r2SCAN predicts that orthorhombic HfZr3CN2 (space group Imm2) has a formation energy of -1.47 eV per atom. r2SCAN predicts that tetragonal Y6Al2CN (space group P4/mmm) has a formation energy of -0.85 eV per atom. r²SCAN-L gives rhombohedral Ru3Ge4 (space group R-3m) (remark: doubtful: it includes the strain energy of another functional's geometry) a formation energy of 0.00 eV per atom. PBEsol predicts that monoclinic Ga2AlPSe3 (space group Cm) has a formation energy of -0.58 eV per atom. LDA predicts that Zr2CoSi3 (space group P63/mmc) (remark: doubtful: it includes the strain energy of another functional's geometry) has a formation energy of -0.82 eV per atom. AM05 predicts that orthorhombic Si4CSn3 (space group Pmm2) (remark: doubtful: it includes the strain energy of another functional's geometry) has a formation energy of 0.37 eV per atom. PBEsol predicts that tetragonal Na2MgSnS4 (space group I-42m) has a formation energy of -0.97 eV per atom. PET-OMAD-S (machine-learned potential) predicts that Ga5Sb2AsS3 (space group Pmm2) has a formation energy of -0.36 eV per atom. rev-vdW-DF2 predicts that orthorhombic LaIrGe2 (space group Cmcm) has a formation energy of -0.73 eV per atom. r²SCAN+D3(BJ) predicts that ZnInAsTe (space group R3m) (remark: doubtful: it includes the strain energy of another functional's geometry) has a formation energy of -0.45 eV per atom. MACE-MPA-0 (machine-learned potential) gives trigonal Nb4Ge2BC (space group P312) a formation energy of -0.56 eV per atom. MACE-MPA-0 (machine-learned potential) gives tetragonal ZrNiGe (space group P4/nmm) a formation energy of -0.78 eV per atom. r2SCAN gives monoclinic Hf3Ta2N5 (space group C2/m) a formation energy of -1.61 eV per atom. SevenNet-0 (machine-learned potential) gives orthorhombic VMo6Cr (space group Cmmm) a formation energy of 0.01 eV per atom. optB88-vdW gives hexagonal LiVTe2 (space group P6_3/mmc) a formation energy of -0.54 eV per atom. r2SCAN gives tetragonal Ga3BiTe2 (space group I4/mmm) a formation energy of -0.11 eV per atom.